First-principles data

Compound; Symmetry; System; Method; Remark; Result
In-Ga-Zn oxide (amorphous, 2:2:1 metal atomic ratio); -; Zn atom (bonded to 6 O at 1.99 to 2.37 Å), melt-quench model no. 3, without defects; HSE06 on r2SCAN geometries; "such values missed their lab check; a learned potential made the glass"; zinc-67 quadrupolar coupling C_Q 19.1 MHz
amorphous Si3N4 with 4.3×10¹⁴ cm⁻² NH2 and 4.3×10¹⁴ cm⁻² NH; -; "reaction [C2H3O2]* + Ru(acac)3 → acac* + [C2H3O2]Ru(acac)2 (Ru(acac)3 = tris(acetylacetonato)ruthenium) at a full inhibitor layer of acetic acid (bound by AcOH + NH2* → C2H3O2* + NH3; 4.3 per nm²), less one molecule per cell,, surface cell area 1.16 nm²"; rev-vdW-DF2//r2SCAN+rVV10; "not checked against measurements; its edge-sharing tetrahedra may be unusually reactive; one patch of a glass that a learned potential made; the slab has a lower form"; "transition-state energy relative to the separated reactants 2.51 eV; energy barrier with respect to the adsorbed state 3.57 eV; ΔE_rxn (separated reactants → adsorbed products) 0.76 eV; E(separated products) − E(separated reactants) 0.84 eV"
Mo_3 on β-Mo2N-structured tetragonal W2N(001), bare surface; -; minimum-energy configuration found, non-reacted with the surface; GGA-PBEsol; "the same calculation in r2SCAN+rVV10 missed its lab check; rests on an intact structure that is metastable against reacting with the surface; the surface is metastable, as it has a lower form"; "cluster binding energy per atom vs. separated adatoms on the surface (positive = bound) 0.53 eV; binding energy of one atom to the rest of the adsorbed cluster, relative to an isolated adatom (positive if bound) 1.18 eV; E_f/atom, referenced to the bulk metal 1.35 eV; energy released per atom on forming the adsorbed cluster from free gas-phase atoms (positive if exothermic) 5.77 eV"
gas-phase ion-pair formation e⁻ + Hf(MeCp)Me → Hf(MeCp)⁺ + CH3⁻ + e⁻; -; -; B2GP-PLYP-D3(BJ)//ωB97X-D3(BJ); "not checked against measurements; a ground state's spin is unsure"; E_th (thermochemical, 0 K) 8.96 eV
reaction HF + Ta(O)(OH)2(OTa(O)(OH)2) → Ta(O)F(OH)2 + Ta(O)(OH)3 in aqueous solution; -; 1 M undissociated species in pure water, implicit solvent only; LC-ωPBE-D3(BJ)/SMD//B3LYP-D4; "checked against only a few measurements; the continuum hydrates HF too weakly"; reaction free energy at 25 °C -27.6 kJ mol⁻¹
monolayer of MoS2, then modified (S replaced by O: 0.7 per nm²); -; recoil ejection of O from the surface, PKA: O with 3 O–Mo bonds to the surface, depth from topmost atom: 0.54 Å, direction: outward normal, cell: 1.40 nm², temperature: 0 K; r²SCAN; on a coarse k-mesh that may miss the band edges; calculated E_g (slab, before recoil) 2.17 eV
a-SiC:H with 42 at.% H (modeled as Si40C44H60); -; reaction Si-CH3 + NH3 → Si-NH2 + CH4 of one molecule with one Si-CH3 bond, at one 1.88 Å bond picked as typical, with the attacked Si bonded to 4 C, and the leaving C to 3 H and 1 Si at angles of 106°, 108° and 120° to the bond, with the molecule beside it, before it reacts; r2SCAN+rVV10; the glass is a bond-switching model; "Bader charge on the attacked Si atom 2.78 e; Bader charge on the leaving C atom -0.73 e; Bader charge of the nitrogen from the molecule -1.20 e; transferred-H Bader charge 0.40 e"
monoclinic (P21/c) ZrO2 with Ce on 12.5% of the cation sites; -; clamped to the polar phase's (001) plane at -2% biaxial strain, in its own lowest orientation, one quasi-random Zr28Ce4O64 cell; DFT-LDA; "not checked against measurements; the monoclinic phase is strongly distorted"; "shortest lattice parameter of the pseudocubic cell 4.967 angstrom; middle pseudocubic lattice parameter 5.138 angstrom; longest edge of the pseudocubic cell 5.391 angstrom"
bond scission in a free Sn(GeH3)Cl3 molecule to form SnCl3 and GeH3; -; -; r2SCAN-D4//ωB97X-D3(BJ); not checked against measurements; D_0 2.47 eV
amorphous HfO2 between TiN(001) electrodes; -; "O atom (bonded to 3 Hf at 2.01 to 2.27 Å; 1.7 Å from the defect's centre; 3.5 Å into the amorphous HfO2 from the electrode's outer plane) at an O vacancy (2.0 Å into the amorphous HfO2 from the electrode's outer plane) in a stack"; PBEsol ΔSCF on r2SCAN geometries; "atoms' shifts narrowly missed their lab check; one small model of the interface; the stack has a lower, rebuilt form; the shift's zero is unsure by a few tenths of an eV"; "O 1s binding energy shift with respect to the average in defect-free amorphous HfO2 at 3–5.5 Å from the metal 0.06 eV; O 1s binding energy shift due to initial-state effects, taking as reference the mean line 3 to 5.5 Å from the metal in the defect-free amorphous HfO2 layer 0.18 eV; final-state (screening) contribution to the O 1s binding-energy shift with respect to the mean peak position 3–5.5 Å from the metal in amorphous HfO2 without the defect -0.12 eV"
gaseous TaI⁺; -; quartet, cation of: tantalum monoiodide; ωB97X-D3(BJ); -; "zero-point vibrational energy (ZPVE) 0.016 eV; vibrational constant ω_e 263 cm⁻¹"
gas-phase reaction BH2OC(CF3)(CHC(CF3)(O)) → BHOC(CF3)(CHC(CF3)(O)) + H; -; -; r2SCAN-D4//PBE0-D3(BJ); not checked against measurements; reaction enthalpy at 298 K 178.6 kJ mol⁻¹
Li vacancy on Li-terminated L12 Al3Li(100); -; top atoms rearranged into the most stable geometry found in the bulk-terminated surface cell; RPBE; "the same calculation in r2SCAN missed its lab check on pure metals' adatoms; its lowest form is Al vacancy plus Al on Li's site; this form of the face wouldn't be stable in equilibrium"; "barrier height for migration 0.51 eV; activation energy for diffusion (formation + migration), stoichiometric crystal at 300 °C 0.72 eV; saddle-point energy relative to the unreconstructed defect 0.11 eV"
gaseous Pt(C2H4)(CO)2; -; name: dicarbonyl(ethylene)platinum; binary-encounter-Bethe (BEB) theory on Hartree-Fock orbitals with an ωB97M-V threshold; "not checked against measurements; Hartree-Fock's electronic state may differ from DFT's"; "total electron-impact ionization cross section at 10 eV 0.112 Å²; total electron-impact ionization cross section at 12 eV 0.733 Å²; total electron-impact ionization cross section at 15 eV 2.24 Å²; total electron-impact ionization cross section at 20 eV 5.02 Å²; total electron-impact ionization cross section at 30 eV 9.97 Å²; total electron-impact ionization cross section at 50 eV 14.4 Å²"
c-indium sesquioxide; -; S at the O position, charge +3, spin 1/2, about C1 symmetry, nucleus: O with 1 S at 1.59 Å and 2 In at 2.42 to 2.44 Å, 1.59 Å from the atom with the most spin; DD-PBE0 on HSE06 geometries; this charge is never the stable one; "¹⁷O hyperfine coupling (A_xx + A_yy + A_zz)/3 -20.7 MHz; anisotropic ¹⁷O hyperfine coupling constant b (A∥ = a + 2b) -41.6 MHz; nuclear quadrupole coupling constant of ¹⁷O -9.06 MHz; N↑ − N↓ in the atom's Voronoi cell 0.232 electrons"
rutile SnO2; P42/mnm; vacancy of O, charge +1, spin 1/2, about C2v symmetry, nucleus: Sn with 6 O at 2.05 to 2.09 Å, 4.82 Å from the atom with the most spin, mean of 4 alike; DD-PBE0 on HSE06 geometries; the isotropic part lacks core polarization; "a_iso(¹¹⁹Sn) -130 MHz; anisotropic part (A∥ − a)/2 of the ¹¹⁹Sn hyperfine interaction -0.73 MHz"
clean (10-10) facet of AlN; -; "etch step *NH + HBr(g) → Br (on 1 Al) + *NH-H (HBr splitting its H-Br bond; once the site has reacted with 1 HBr), cell area 0.93 nm²"; r2SCAN+rVV10; charges from the smooth valence density; "Bader charge of the reacting Al atom at the transition state 2.38 e; Bader charge of the reacting N atom at the transition state -2.00 e; Bader charge of the reacting Br atom at the transition state -0.40 e; Bader charge of the reacting H atom at the transition state 0.28 e"
SiCl2 adsorbed on the (111) facet of NiSi2 with Si as the terminating layer; -; -; RPBE//rev-vdW-DF2; the same calculation in rev-vdW-DF2 missed its lab check on binding energies; "G_ads (harmonic), 10 Pa, 200 °C 0.12 eV; G_ads (harmonic), 10 Pa, 300 °C 0.37 eV; G_ads (harmonic), 10 Pa, 400 °C 0.63 eV"
Σ59 (553)[1-10] symmetric tilt grain boundary in bcc Mo; -; -; PBEsol + Landauer transport; the same calculation in r2SCAN missed its lab check; "area-normalized resistance 0.902 fΩ m²; 1 − T̄ (T̄ = mean electron transmission probability) 52.9 %; Landauer G/A 0.5860 ×10¹⁵ S/m²"
SrAg2Ge2; I4/mmm; -; r2SCAN + Boltzmann transport; this method missed its lab check; "phonon-limited electrical resistivity along a at 673 K 36.6 μΩ cm; phonon-limited electrical resistivity along c at 673 K 21.0 μΩ cm; orientationally averaged phonon-limited resistivity at 673 K 29.3 μΩ cm"
hydrogen-terminated GaN(0001) surface; -; neutral Al atom on Ga's site, θ_H = 0.75 ML, cell area 1.05 nm²; rev-vdW-DF2//r2SCAN+rVV10; r2SCAN+rVV10 missed its lab check; "segregation energy from the fifth atomic layer to the top atomic layer (a covered site) (negative if favourable) 0.57 eV; segregation energy from the fifth atomic layer to the top atomic layer (a threefold site) (negative if favourable) 0.36 eV; E_seg (atomic layer 5 → 3, negative if favorable) 0.01 eV"
gas-phase dissociation SiH2(OEt)⁻ → SiH2 + OEt⁻; -; -; ωB97M-V//ωB97X-D3(BJ); not checked against measurements; dissociation energy at 0 K 3.39 eV
substitutional N on the O site in amorphous In-Zn-O (In:Zn = 1:5); -; O site originally coordinated by three Zn at 1.96, 1.98 and 2.00 Å and one In at 2.23 Å; HSE06 (relaxed in HSE06); "a learned potential made the glass; not checked against measurements, and a related check on crystals missed; one site in one model"; "energy of the oxygen vacancy filling reaction with half a molecule of N2 (defect charge 0 unfilled and -1 filled, Fermi level at the conduction band minimum, negative if favoured) 0.50 eV; energy of the oxygen vacancy filling reaction with half a molecule of N2 (defect charge +2 unfilled and -1 filled, Fermi level at the conduction band minimum, negative if favoured) 0.28 eV"
amorphous SiO2 with 4.1 OH/nm²; -; "MoCl5 adsorbed on a full inhibitor layer of pinacolborane (bound by HBpin + H* → BC6H12O2* + H2; 2.8 per nm²), less one molecule per cell,, in-plane cell area 1.45 nm², pressure of the gas 10 Pa"; transition-state theory on optB88-vdW//r2SCAN+rVV10; "not checked against measurements; one patch of a glass that a learned potential made; the slab has a lower form; with estimated vibrations"; lg θ_eq for molecular adsorption at 400 °C, with no reactions considered -6.2